{"formula": "low-density a-InGaZnO₄ (ρ = 5.53 g/cm³)", "case": "O atom (neighbours Ga at 1.88 Å (which has 4 O), Zn at 2.00 Å (4 O), Zn at 2.13 Å (4 O), In at 2.26 Å (4 O); 3.31 Å from the defect) at an O vacancy (charge +1; the missing O was bonded to 2 In and 1 Ga; nearest metals In at 1.9 Å, In at 2.2 Å, Ga at 2.9 Å, Ga at 3.2 Å and Zn at 3.2 Å)", "xc": "r²SCAN", "remark": "a learned potential made the glass; this form is never the stable one in HSE06", "s contribution to the local spin moment in the PAW sphere [electrons]": 0.006, "p component of the local spin magnetization in the PAW sphere [electrons]": 0.060}